DFT results

Compound  Symmetry  Method  Near-Fermi-level density of states (DOS, window half-width ≈ 0.2 eV) [states/eV per atom]
Ti4MoCN2  P-6m2, No. 187  AM05  0.567